Formula, Space group, Case, Method, Remark, Result, experiment
Li6F5Br, #10, pressure: 2 GPa, rev-vdW-DF2, -, electron effective mass m* 0.75 m0, -
Ag2BaAs2, #139, "+4.5% [100] uniaxial strain, lateral dimensions fixed", SCAN, -, mean density of states in a window of roughly ±0.2 eV centred on EF 0.348 states/eV per atom, -
Mg4YbSrSb4, #10, -, HSE06, "doubtful: the step to a band edge, which was taken from another method's bands, may not hold here; 4f levels left out", calculated minimum direct band gap 1.250 eV, -
ZnAgPt2, #123, -, vdW-DF, -, mean density of states in a window of roughly ±0.2 eV centred on EF 0.315 states/eV per atom; Fermi-surface average of vF 9.752 10⁵ m/s, -
GeGa2Te4, #119, -, LAK, -, mean density of states in a window of roughly ±0.2 eV centred on EF 0.480 states/eV per atom, -
In3AsSb2, #119, -, PBEsol, -, E_f -0.1 eV per atom, -
Ni14Gd3Mg, #160, -, PBE+U, -, E_f -0.3 eV per atom, -
Ba2HfZrO6, R-3m, on the lattice of Pb2HfZrO6, PBEsol, -, average nearest-neighbor distance 2.238 angstrom; Ba-site bond length averaged over the 3 nearest neighbours 2.919 angstrom, -
InGaSSe, P3m1, -, PBE+D3(BJ), without LO-TO splitting, highest Γ-point phonon frequency 304 cm-1, -
InTaCl8, P2, -, PBE+D3(BJ), -, a 5.906 angstrom; cell length b 7.831 angstrom; unit cell dimension c 6.089 angstrom; mass density 3.456 g/cc; average nearest-neighbor distance 2.344 angstrom; interaxial angle β in the conventional cell 98.73 deg, -
Cd2SSe, #160, -, r2SCAN, -, V/N 27 Å³/atom, -
AlIn6P4As3, #160, -, LDA, -, E_f -0.2 eV per atom, -
Zr4Al3, P6/mmm, -, r2SCAN, -, a 5.439 angstrom; unit cell dimension c 5.383 angstrom; mass density 5.368 g/cc; average nearest-neighbor distance 2.793 angstrom; shortest bond length from Zr to its first coordination sphere 2.580 angstrom; d_max from Zr to its first coordination shell 3.395 angstrom, "a = 5.433, c = 5.39 Å (Z), density 5.3 g/cm³ (given as specific gravity)"
PtLa2O4, #139, -, PBEsol, -, mass density 8.724 g/cc; average nearest-neighbor distance 2.215 angstrom; a 4.034 angstrom; unit cell dimension c 12.56 angstrom; Pt-site bond length averaged over the 4 nearest neighbours 2.017 angstrom, -
rock-salt aluminum arsenide, #225, -, PET-OMat-S (machine-learned potential), -, E_f -0.2 eV per atom, AlAs (F-43m): formation enthalpy -27 kcal/mol
Zr2Hf2CN2, #160, "under biaxial strain of +1.5% in the (0001) plane, other dimensions fixed", PBEsol, -, average nearest-neighbor distance 2.268 angstrom; shortest bond length from N to its first coordination sphere 2.244 angstrom; d_max from N to its first coordination shell 2.333 angstrom, -